Computed values

compound & symmetry & case & method & remark & result \\
\hline
hexagonal La2O3(0001) hydroxylated to 10.0 OH groups/nm² & - & surface O atom (bonded to 2 H and 2 La; donating an H bond to O; 0.2 Å above the adsorbate-free surface's top heavy atom) beside reacted B2H6 (rearranged), at a coverage of 0.83/nm² & HSE06 ΔSCF on r2SCAN+rVV10 geometries & its lab check passed, but had no case like this; one of several forms of this termination; the surface is metastable, as it has a lower form; the substrate's O line converged slowly; other products may be lower; a little less sure, as it converged slowly & binding energy offset of the oxygen 1s photoemission peak from the substrate's own peak 4.36 eV \\
isolated Ir adatom on clean β-Mo2N(001) & - & - & RPBE & the same calculation in r2SCAN+rVV10 missed its lab check on metal adatoms; the adatom is metastable, as it's lower once it enters or rearranges the surface & E_ads (vs. isolated atom, negative = bound) -5.665 eV \\
SiH3CH3 adsorbed on Si-terminated MnP-type RhSi(011) (axes b < a < c) precovered with 20.2 Rh per nm² & - & 1.58 nm² cell & rev-vdW-DF2 & it may split as it lands & minimum bond length from adsorbed-species silicon to surface rhodium 2.24 Å; minimum bond length from adsorbed-species hydrogen to surface rhodium 1.71 Å; intra-adsorbate C–H bond length 1.10 Å; intra-adsorbate C–Si bond length 1.86 Å; length of the longest Si-H bond within the adsorbed species 1.74 Å \\
bare MgO(100) & - & surface Mg atom (bonded to 5 O, and to O of the adsorbate; 0.1 Å above the adsorbate-free surface's top heavy atom; one of 2 alike) beside reacted hexafluoroacetylacetone (enol) (split into C5HF6O2 (on Mg) and H (on O)), coverage 0.71 per nm² & r2SCAN on r2SCAN+rVV10 geometries & other products may be lower & net Bader charge of the magnesium atom in the ground state 1.69 e; Bader atomic charge q(Mg) in the core-hole final state, hole charge counted 2.29 e \\
α-Al2O3(0001) slab with a fluorinated surface holding 15.3 F per nm² & - & ligand transfer F* + GaCl3 → Cl* + GaFCl2, which hands Cl to a top Al atom (originally bonded to 3 O and 3 F), surface area of 1.37 nm² per cell & RPBE//r2SCAN+rVV10 & r2SCAN+rVV10 missed its lab check on barriers; a surface atom is also pulled from its site; the product has a lower form & overall activation barrier including product desorption (maximum energy increase from any state to a subsequent one) 2.37 eV \\
NbOI2-type monolayer NbOFCl oriented with F above and Cl below & - & zero polar displacement, variable-cell relaxed & DFT-r2SCAN & not checked against measurements & relative energy (polar phase set to zero) 11.24 meV per 8-atom cell \\
hydroxylated monoclinic ZrO2 (-111) facet with 4.5 μ-OH groups per nm² & - & C atom (bonded to H and 2 C; one of 5 alike) of intact adsorbed PhSH, at a coverage of 0.75/nm² & PBEsol ΔSCF on r2SCAN+rVV10 geometries & not checked against measurements; at best metastable, as a reacted form is lower & core-level C 1s binding-energy shift (relative to C bonded to H and 2 C in gaseous PhSH, a mean over 5 such atoms) -0.65 eV \\
hydroxylated (101) face of α-cristobalite (SiO2) bearing 4.9 Q³ silanols per nm² & - & etch step (*O)SiF3 + H2O(g) + H2O(g) → *OH + H2O(g) + SiF3(OH)(g) (H2O breaking the last Si-O back bond, with a second H2O as the proton's relay; once the site has reacted with 2 HF), simulation cell of 1.63 nm² & HSE06-D3(BJ)//r2SCAN+rVV10 with a ωB97M-V cluster correction & r2SCAN+rVV10 missed its lab check on barriers; a higher saddle may lie on the way; the saddle covers only a later part of the step & reaction barrier measured from the adsorbed initial state 1.23 eV; TS energy relative to isolated reactants -0.20 eV; overall Ea (max. rise from any state to a later one, incl. desorption) 1.65 eV \\
F dopant at the O site of amorphous In-Ga-O with cation ratio In:Ga = 1:2 & - & on a host O site, original nearest neighbours Ga (1.89 Å), Ga (2.10 Å), In (2.21 Å) and In (2.24 Å) & DFT-r2SCAN & a learned potential made the glass; not checked against measurements; one site in one model; may include the glass's own relaxation & Fermi level, counted upwards from the conduction band minimum, at which the ion takes two electrons and parts into a neutral O vacancy and a distant ion (charge +1) 0.75 eV \\
In-Ga-Zn oxide (amorphous, 5:1:3 metal atomic ratio) & - & In atom (bonded to 6 O; 2.82 Å from the defect) at interstitial H (charge -1; as a hydroxyl; nearest metals Zn at 2.5 Å, Zn at 2.8 Å, In at 2.8 Å, In at 2.8 Å and Zn at 2.8 Å) & HSE06 on r2SCAN geometries & such values missed their lab check, which had only other elements; a learned potential made the glass; it may ionize in a larger cell; metals trap two of the electrons, and in HSE06 such forms are almost never as stable as charge +1; includes a lasting rearrangement of the glass & QCC C_Q for In-115 311 MHz \\
single Co atom adsorbed on the Ta(110) surface at a biaxial tensile strain of 1.5% & - & - & transition-state theory on r2SCAN+rVV10 & not checked against measurements; functionals disagree on its spin & rate constant k_hop(25 °C) per path, easiest direction 8200 s⁻¹; rate constant k_hop(100 °C) per path, easiest direction 420000 s⁻¹; rate constant k_hop(250 °C) per path, easiest direction 3.7e+07 s⁻¹; rate constant k_hop(400 °C) per path, easiest direction 4.4e+08 s⁻¹ \\
clean (10-10) facet of AlN & - & ordered monolayer of the amine C4H11N (R-NH2 → RNH2*, R = butyl), 2.59 × 10¹⁴ molecules/cm², 2 per cell & r2SCAN+rVV10 on rev-vdW-DF2 geometries & this kind of calculation missed its lab check; such changes were mostly too negative; protons moved, so the layer isn't quite the equation's product & ΔWF upon coating (vacuum-level offset, band bending not included) -1.08 eV \\
gallium zinc oxide (amorphous, 5 Ga per 1 Zn) & - & O atom (bonded to 3 Ga; to 4 Ga without the defect; 2.25 Å from the defect) at an O vacancy (charge +2; the missing O was bonded to 3 Ga; nearest metals Ga at 2.0 Å, Ga at 2.1 Å, Ga at 2.7 Å, Ga at 2.7 Å and Zn at 3.2 Å) & LAK on r2SCAN geometries & such values missed their lab check; a learned potential made the glass & ¹⁷O quadrupole coupling constant (C_Q) 4.83 MHz \\
bare Pd(111) facet & - & reaction CoCp(CO)2 → Co(C5H5)(CO)* + CO* (dissociative adsorption), A = 1.05 nm² per surface cell & transition-state theory on rev-vdW-DF2//r2SCAN+rVV10 & r2SCAN+rVV10 missed its lab check on barriers; its electronic state is in doubt & log10 k_ads→TS (k in s⁻¹) at 100 °C 9.7; log10 k_ads→TS (k in s⁻¹) at 200 °C 10.4; log10 k_ads→TS (k in s⁻¹) at 300 °C 10.9; log10 k_ads→TS (k in s⁻¹) at 400 °C 11.2 \\
Ru_Al substitutional defect at the coincidence-site interface of NiAl(110) and Ta-terminated WC-structured TaN(0001) & - & 1 solute per 1.51 nm², 13:20 surface unit cell match, twist angle 16.1°, TaN strain 1.5% and -0.6% & DFT-PBEsol & the same calculation in r2SCAN missed its lab check; an idealized interface, with no sites tried inside the TaN; the conductor would break within itself first & solute-induced change in the work of separation per solute atom in the Rice-Wang model, solute on the NiAl side after fracture (negative = embrittling) 1.43 eV \\
Si2N2O & Cmc21 & O_N–F_O complex, charge +1, spin 1/2, about C1 symmetry, nucleus: N with 3 Si at 1.70 to 1.74 Å, 3.16 Å from the atom with the most spin & DFT-HSE06 & this charge is never the stable one & smallest-magnitude principal value of the ¹⁴N hyperfine tensor 1.59 MHz; intermediate-magnitude principal value of the ¹⁴N hyperfine tensor 1.64 MHz; A(¹⁴N) principal value (largest in magnitude) 2.85 MHz; core-polarization contribution to the ¹⁴N isotropic hyperfine coupling constant -0.21 MHz \\
a single Cr adatom at a B step (with a triangular microfacet) of Rh(111) & - & - & DFT-PBEsol & - & shortest distance to an Rh atom at the bottom of the step 2.40 Å; Bader charge at the step's foot 0.76 e; Hirshfeld spin moment, absolute value, at the step's foot 3.02 μB \\
CoSi & P213 & substrate-free layer, 0.62 nm thick, parallel to the (110) plane, N = 12 layers, Si-terminated both sides, cleaved 0.58 Å above the next mixed Co/Si layer, H coverage 3.7 nm⁻² (ordered, top face only) & DFT-r2SCAN & magnetic here, unlike the bulk, perhaps spuriously; functionals differ widely on its moments & largest local magnetic moment on any atom 1.05 μB; algebraically smallest magnetic moment on any atom (largest moment defined as positive) -0.03 μB; net total of the atom-resolved magnetic moments (17-atom cell) 3.40 μB \\
the reaction (CH3)2NNH2* → CH3N(CH2)NH2* + H* on Mo(110) precovered with 2.3 acac per nm² & - & 1.75 nm² cell, acac: acetylacetonate & harmonic transition-state theory on r2SCAN+rVV10//rev-vdW-DF2 & the same calculation in rev-vdW-DF2 missed its lab check on clean surfaces' barriers; the layer has a lower arrangement that the search missed; may be too fast, as any rise to the separated fragments isn't counted & log10 of the rate constant of the forward reaction in s⁻¹ at 200 °C 8.9; log10 of the rate constant of the forward reaction in s⁻¹ at 300 °C 9.6; log10 of the rate constant of the forward reaction in s⁻¹ at 400 °C 10.1 \\
Al(N(CH3)2) adsorbed on Al/Rh-terminated RhAl(110) precovered with 4.0 Cl per nm² & - & 1.01 nm² cell & optB88-vdW//rev-vdW-DF2 & the same calculation in rev-vdW-DF2 missed its lab check on clean surfaces & E_f (vs. Al(s), CH4(g), NH3(g), H2(g)) -0.24 eV; adsorption energy relative to that on the clean surface (positive = destabilized) -0.04 eV \\
amorphous In-Ga oxide (In:Ga = 2:1) & - & In atom (bonded to 6 O at 2.06 to 2.65 Å), defect-free, quenched sample 8 & LAK on r2SCAN geometries & such values missed their lab check, which had only other elements; a learned potential made the glass; the sign means little, as η is near 1 & QCC C_Q for In-115 219 MHz \\
NH2/NH-terminated β-Si3N4(0001) (6.0 NH2/nm², 6.0 NH/nm²) & - & etch step (*N)2(*NH)SiCl + HF(g) → (*N)2(*NH)SiF + HCl(g) (HF replacing Cl), simulation cell of 1.50 nm² & HSE06-D3(BJ)//r2SCAN+rVV10 & not checked against measurements & energy change on adsorption of the intact reactant (negative if bound) -0.76 eV \\
ZnO & P63mc & wurtzite structure, in tension along [10-11], other stresses relaxed & DFT-r2SCAN & - & d(Zn–O) of the most stretched bond at tensile strain ε = 12.5% 2.034 Å; d(Zn–O) of the most stretched bond at tensile strain ε = 15% 2.062 Å; d(Zn–O) of the most stretched bond at tensile strain ε = 17.5% 2.094 Å; d(Zn–O) of the most stretched bond at tensile strain ε = 18.8% 2.112 Å; d(Zn–O) of the most stretched bond at tensile strain ε = 20% 2.131 Å; d(Zn–O) of the most stretched bond at tensile strain ε = 20.6% 2.139 Å \\
monoclinic Ga2O3 & - & P_O defect, 4-fold Ga-coordinated O site, mean distance 2.01 Å, total magnetic moment 0 μB for q = +5 and 1 μB for q = +4 & r2SCAN + one-dimensional multiphonon theory with HSE06 coupling & it has rearranged away from the named sites; the same atoms are lower as another defect; one charge is never the lowest (negative U); an unsure charge correction; from an extrapolated curve; near or past the s-wave limit, so it only shows fast capture; such values missed their lab check badly, and real capture can be far faster & σn(T = 300 K) for direct multiphonon capture of an electron at a defect of charge +5 5.4e-14 cm² \\